DFT results

Calculations on the (110) Ba$_{2}$PdC$_{4}$ surface [I4/mmm] with DFT (r2SCAN) yield a surface formation energy of 0.38 J/m^2.

With r2SCAN+rVV10, we obtain for (N$_{2}$O)(CF$_{4}$)$_{2}$(PF$_{5}$)$_{5}$ [Cm] a ρ of 2.44 g/cm^3, a decomposition energy (negative if stable) of 29 meV atom⁻¹ and an E$_{coh}$ per atom of 4.17 eV per atom.

With DFT (r2SCAN), we obtain for ReAsS [Pmn2$_{1}$] a shear modulus of 132 GPa and an elastic modulus (E) of 314 GPa.

Calculations on the (103) Sr$_{2}$CaF$_{6}$ surface [I4/mmm] with r2SCAN+rVV10 yield a surface formation energy of 0.53 J/m^2.

Calculations on the (102) surface of ZnAl2SnAs4 [I-42m] with the study of adsorption in HSE06+D4 (starting from r2SCAN's structures) yield an adsorption energy of hydrogen from HSE06 with the D4 dispersion correction of -0.17 eV.

With r2SCAN+rVV10, we obtain for GeSbTe$_{2}$I [R$\bar{3}$m] a bulk modulus B$_{0}$ of 27 GPa.

With r2SCAN+D4, we obtain for the (001) beta-V$_{2}$O$_{5}$ surface a surface formation energy of 0.17 J/m^2.

With r2SCAN+U, we obtain for Cu3HfTa3O11 [C2/c] an average volume per atom of 11.9 Å³ per atom.

Calculations on Zr$_{2}$GePS$_{2}$ [P$\bar{4}$m2] with DFT (r2SCAN) yield a ρ of 5.56 g/cm^3, a decomposition energy (negative if stable) of 58 meV atom⁻¹, an E$_{coh}$ per atom of 5.45 eV per atom and a density of states at the Fermi energy of 0.28 per eV per atom.

With DFT (r2SCAN), we obtain for Ag$_{4}$Ru$_{6}$O$_{19}$ [I23] an average volume per atom of 12.8 Å³ per atom.

Calculations on Co$_{3}$TeO$_{8}$ [R$\bar{3}$m] with r2SCAN+rVV10 (remark: the magnetic order is undecided) yield a maximum local magnetic moment of 0.23 Bohr magnetons, a J$_{s}$ of 0.00 T, an unsigned degree of spin polarisation at E$_{F}$ of 0.00 % and a min(E$_{non}$-FM) − E$_{FM}$ of -1 meV per magnetic atom.

Calculations on RbHf$_{7}$N$_{8}$ [P$\bar{6}$m2] with DFT (r2SCAN) yield a ρ of 11.91 g/cm^3, a decomposition energy (negative if stable) of 28 meV atom⁻¹, an E$_{coh}$ per atom of 6.98 eV per atom and a density of states at the Fermi energy of 0.15 per eV per atom.

With r2SCAN+D4, we obtain for HgV$_{2}$O$_{6}$ [C2/m] a ρ of 6.03 g/cm^3 and a decomposition energy (negative if stable) of -15 meV atom⁻¹.

With DFT (r2SCAN), we obtain for BaThSc$_{2}$IrGeN [P4/nmm] a magnetic moment of 0.00 μ_B/atom.

With r2SCAN+rVV10, we obtain for the (131) K$_{2}$PdHg$_{2}$ surface [Cmce] a work function φ of 2.53 eV.

Calculations on Hf$_{29}$RuN$_{40}$ [C2/m] with DFT (r2SCAN) yield a ρ of 10.64 g/cm^3, a decomposition energy (negative if stable) of 27 meV atom⁻¹ and an E$_{coh}$ per atom of 7.25 eV per atom.

With DFT (r2SCAN), we obtain for Gd$_{7}$ZrTa$_{8}$O$_{32}$ [C2] a bulk modulus B$_{0}$ of 161 GPa.

With the study of a defect (r2SCAN, against HSE06's band edges), we obtain for interstitial hydrogen in CuHgBe$_{2}$InTe$_{5}$ [C2] an energy of formation of the defect with the Fermi energy at the gap centre, in the growth limit that favours it of 1.46 eV.

With DFT (r2SCAN), we obtain for Ca$_{2}$NiAl$_{4}$Si$_{2}$ [I4/mmm] an E$_{f}$ of -0.53 eV per atom.

With DFT (r2SCAN), we obtain for Ta$_{3}$Mo$_{2}$Si$_{2}$N$_{8}$ [P6$_{3}$/mmc] an average volume per atom of 10.6 Å³ per atom.

Calculations on Cu$_{2}$Ga$_{2}$GeSiS$_{8}$ [P1] with hybrid DFT (HSE06) yield a calculated direct gap E$_{g}$^dir of 3.14 eV, a calculated E$_{gap}$ with SO coupling of 3.09 eV, a ρ of 3.58 g/cm^3 and a decomposition energy (negative if stable) of 28 meV atom⁻¹.

Calculations on Ba35GdGe16O4 [Pm, #6] with DFT (r2SCAN) yield a ρ of 5.09 g/cm^3, a decomposition energy (negative if stable) of 52 meV atom⁻¹, an E$_{coh}$ per atom of 3.57 eV per atom and a density of states at the Fermi energy of 0.14 per eV per atom.

With HSE06 with spin-orbit coupling where it matters, averaged at 300 K, over all directions, we obtain for Ag$_{2}$MgSn$_{2}$Cl$_{8}$ [C2] a HSE06 mean hole effective mass m$_{h}$* of 4.47 m0.

Calculations on Pb2Sc14N10S3 [P-6m2] with DFT (r2SCAN) yield an E$_{f}$ of -1.94 eV per atom.